Computed values

titanium aluminum nitride Ti2AlN in P6_3/mmc, substitutional Zn impurity at the Al site
functional: r2SCAN
q_Bader(Zn): -1.05 e
Zn site moment, m(Zn): 0 μB
Ω_rel: 0.1 Å³
shortest zinc-titanium distance: 2.83 Å
shortest zinc-aluminum distance: 2.96 Å

Cu2O in Pn-3m, Na on Cu's site next to Zn on Cu's site, charge -1, atom: Zn with 2 O at 2.05 Å and 4 Cu at 2.44 to 2.62 Å, part of the defect
functional: r2SCAN
Zn Bader charge q (ground state): 0.51 e

additional zinc atom in the amorphous Ta4N matrix, relaxed from the largest voids, site-averaged
functional: r2SCAN
remark: a learned potential made the glass
Bader charge of Zn at the transition state of the easiest hop: -0.68 e
QTAIM atomic volume of Zn at the saddle point of the hop with the smallest migration barrier: 15.6 Å³
atomic magnetic moment of Zn at the saddle of the minimum-barrier hop: 0 μB
nearest-neighbour distance of Zn at the saddle point of the lowest-barrier hop: 2.37 Å